Crystal; Symmetry; Functional; Onset of direct absorption at 1 per μm [eV]; Calculated onset above band gap [eV]; Onset of direct absorption at 10 per μm [eV]; Direct absorption at 589 nm [per μm]; Efficiency of an ideal solar cell 0.5 μm thick by direct absorption [%]
β-sodium vanadium oxyphosphate; -; r2SCAN+U shifted to the HSE06 gap; 3.55; 0.20; 4.71; 0.00; 1.0
Tl2U3SbO12; C2/m; r2SCAN+U shifted to the HSE06 gap; 4.22; 1.31; 4.42; 0.00; 0.8
ordered Hg₀.₂₅Zn₀.₇₅CO₃; R32; r2SCAN shifted to the HSE06 gap; 4.64; 0.66; 4.96; 0.00; 0.0
RaSc₂F₈; C2/m; r2SCAN shifted to the HSE06 gap; 8.15; 0.21; 8.85; 0.00; 0.0
Na₃VSiO₄(BO₃); P2₁/m; r2SCAN+U shifted to the HSE06 gap; 3.20; 0.10; 4.70; 0.00; 1.2
C₁₀H₁₀B₂N₄; P2₁/m; r2SCAN+rVV10 shifted to the HSE06 gap; 5.23; 0.04; 5.32; 0.00; 0.0
RbSeO₂F; P2₁/m; r2SCAN shifted to the HSE06 gap; 4.97; 0.01; 5.12; 0.00; 0.0
BiFe(BO₃)₂; R-3; r2SCAN+U shifted to the HSE06 gap; 3.28; 0.11; 3.43; 0.00; 2.4
SrGa4O7; C2/c; r2SCAN shifted to the HSE06 gap; 4.56; 0.19; 5.46; 0.00; 0.0
C₁₇H₁₃NO; P-1; r2SCAN+rVV10 shifted to the HSE06 gap; 3.04; 0.12; 3.21; 0.00; 4.3
Al(SeO4)F; C2/c; r2SCAN shifted to the HSE06 gap; 6.69; 0.90; 6.97; 0.00; 0.0
Cs₆IBr₅; C2/m; r2SCAN+rVV10 shifted to the HSE06 gap; 5.26; 0.06; 5.84; 0.00; 0.0